Computed values

* transition state of the gas-phase ligand exchange TaH3Cp2 + AlCl3 → TaH3CpCl + AlCpCl2, singlet path, step 1 of 2: ωB97X-D3(BJ) d(Al–C) for the bond formed by the reaction 2.04 Å, MBO(Al–C) for the bond formed during the reaction 0.68
* post-reactive complex for W(CH3)6 + AlCl3 → W(CH3)5Cl + Al(CH3)Cl2 (ligand exchange, gas phase), total electron spin 0: ωB97X-D3(BJ) d(Al–C) for the bond formed by the reaction 1.93 Å, MBO(Al–C) for the bond formed during the reaction 1.13